First-principles data

Compound  Symmetry  Case  Method  Remark  A_iso(¹⁷⁷Hf) [MHz]  ¹⁷⁷Hf anisotropic hyperfine parameter b (A∥ = a + 2b) [MHz]
monoclinic HfO2  P2_1/c, monoclinic  O vacancy neighboring an In-for-Hf substitution (V_O–In_Hf), charge +2, spin 1/2, on the O site with 3 Hf at a mean 2.08 Å, about C1 symmetry, nucleus: Hf with 7 O at 2.03 to 2.23 Å, 2.19 Å from the atom with the most spin  DD-PBE0 on HSE06 geometries  the isotropic part lacks core polarization  -13.1  0.32